Calculated properties

DFT-HSE06 gives RbBrCl₂ (R3̄m, rhombohedral) (under biaxial strain of +2% in the (0001) plane) a calculated E_gap of 3.78 eV.
SCAN gives BaPbZr₂O₆ (Amm2, orthorhombic) a formation energy from the elements of -3.21 eV/atom.
rVV10 predicts that ZrPt₄Se₈Te₂ (P3m1, trigonal) has a lowest optical phonon frequency at Γ (imaginary shown as negative) of 17.32 cm⁻¹.
rev-vdW-DF2 predicts that low cristobalite (SiO₂) has a lowest optical phonon frequency at Γ (imaginary shown as negative) of 74.34 cm⁻¹.
DFT-r2SCAN predicts that La₃Ru₂Zn₄ (C2/m, monoclinic) has a unit-cell edge length a of 11.70 Å, a cell parameter along the b axis of 4.110 Å, a unit-cell parameter c of 8.845 Å, a mass per unit volume of 7.351 g/cm³, an average nearest-neighbor distance of 2.686 Å and a conventional unit-cell parameter β of 110.8 °.
non-SCC DFTB+LJ (tight binding) gives MoS2 (P-6m2) (+3% biaxial strain in the (0001) plane) a calculated smallest valence-to-conduction band gap at the same k-point of 1.795 eV.
In experiments on unstrained HfO2 (monoclinic, P21/c), the band gap is 5.8 eV. DFT-HSE06 predicts that HfO₂ (Pbcn, orthorhombic) (-0.75% uniaxial strain parallel to [001]) has a calculated E_gap of 6.43 eV.
HSE12s predicts that PdCo₂PtGe₂ (Amm2, orthorhombic) (under 4.5 GPa pressure) has a density of electronic states g(E) within roughly 0.4 eV on either side of the Fermi level of 0.236 states/eV per atom and a largest local spin magnetic moment μ_spin of 1.884 μB.
DFT-HSE06 gives MnCoNi₁₄ (Amm2, orthorhombic) (-3.6% [010] uniaxial strain, lateral dimensions fixed) a total magnetic moment per atom of 1.07 μ_B/atom.
DFT-HSE06 gives In₄Ga₃AlAs₈ (P4̄m2, tetragonal) (+3% [110] uniaxial strain, lateral dimensions fixed) a calculated smallest valence-to-conduction band gap at the same k-point of 0.632 eV, a strain energy of 6.392 meV atom⁻¹ and an applied uniaxial stress (σ > 0 for tension) of 2.705 GPa.
DFT-HSE06 predicts that SbAl₇P₂As₆ (Pm, monoclinic) has an avg. NN distance at the Sb site (4 neighbors) of 2.711 Å.
DFT-PBEsol gives MgAg₂GeTe₄ (Ama2, orthorhombic) a formation energy from the elements of -0.21 eV/atom.